When I4_1md NbP(001) on top of P6_3/mmc BaNiO3(11-20) is calculated with r2SCAN+rVV10 (remark: this method failed a lab check: work of separation), the work of separation (WoS) is 3.26 J/m².